Computed values

When a neutral vacant Cl site in a sheet of Ag2HfCl6 (simulation box of 36 atoms) is calculated with DFT-HSE06, the calculated max. energy gap near EF is 2.232 eV, the calculated HOMO-LUMO gap is 1.235 eV, the total spin magnetic moment of the cell is 1 Bohr magnetons and the largest single-site spin moment (m_max) is 0.145 Bohr magnetons.
When SrTeO4 (001) in C2/c (6.2 Å thick) is calculated with DFT-HSE06, the calculated bandgap is 2.86 eV.
We ran PET-MAD-S 1.6 (machine-learned potential) on Ge substituting for Si in Ta2RuSi2 in C2/m (1 in 12) and found that its ΔE_sub is 0.91 eV.
When a Sb-for-As substitution in BiAsSe3 in R3m (1/7 substitution) is calculated with PBE0 (remark: doubtful: the cells may differ in a second way, such as a distortion that only some of them made, so their differences needn't come from the stated change), the calculated max. energy gap near EF is 1.704 eV and the calculated HOMO-LUMO gap is 1.704 eV.
We ran DFT-r2SCAN on Ti9MnGe7 in P1 (middle pair) and found that its closest separation of the Mn atom pair is 3.049 Å.
When Cu3SbTe4 in Pmn2_1 is calculated with r²SCAN+D3(BJ)-ATM, the N(E) within ~0.4 eV of EF is 0.366 states/eV per atom.
When Cu3AgN4C4O4 in P-1 is calculated with rev-vdW-DF2, the mean nearest-neighbour (NN) spacing is 1.401 Å, the length of lattice vector a is 5.497 Å, the b lattice parameter is 6.671 Å, the lattice parameter c is 6.916 Å, the mean Ag–neighbor distance (2 nearest neighbors) is 2.214 Å and the mean Cu–neighbor distance (2 nearest neighbors) is 1.917 Å.
When TaVPd2 in P4mm is calculated with AM05, the net spin moment is 0.00 Bohr magnetons per atom.
When a Se-for-C substitution in wurtzite SiC (1/36 substitution) is calculated with Hartree-Fock (remark: doubtful), the total spin magnetic moment of the cell is 2 Bohr magnetons.
We ran DFT-r2SCAN on the (11-20) surface of AgSnBi in R-3m (6.7 Å film) (remark: doubtful) and found that its N(E) within ~0.2 eV of EF is 0.294 states/eV per atom.
We ran DFT-PBEsol on a Sn-for-As substitution in BaZrAs2O8 in P-3 (1/6 substitution) and found that its ΔE_sub is 2.24 eV.
When the (010) surface of Cd3STe2 in Imm2 (13.3 Å film) is calculated with DFT-PBEsol, the valence band maximum below the vacuum level is 5.30 eV.